Computed values

According to r2SCAN meta-GGA, the V_Ti–F complex in TiTaN$_{2}$ (I4$_{1}$/amd, No. 141) (F environment N_6Ta_2Ti_1) (remark: the real crystal is probably full of vacancies, unlike this ideal one) has a nearest F–N separation of 2.16 angstrom, a nearest F–Ta separation of 2.16 angstrom, a nearest F–Ti separation of 2.20 angstrom and a F–vacancy distance (vacancy on the nearest ideal Ti site) of 0.90 angstrom.